Simulation summary

- F (R$\bar{3}$m, #166), at a pressure of 1.5 GPa: r²SCAN theoretical band-gap energy 3.14 eV
- Mg3HgS4 (P-43m), +1% biaxial strain in the (110) plane: HSE theoretical lowest direct band-gap energy E$_{dir}$ 2.894 eV